Formula & Space group & Functional & Result \\
\hline
rhombohedral MnPaF$_6$ (manganese protactinium fluoride) & R$\bar{3}$ & r²SCAN+U & site moments (Mn) 4.27 μB; site moments (Pa) 0.82 μB \\
cubic Mn-Cr-Ga compound Mn$_2$CrGa & Fm$\bar{3}$m & r²SCAN & site moments (Mn) 3.75 μB; site moments (Cr) -3.21 μB \\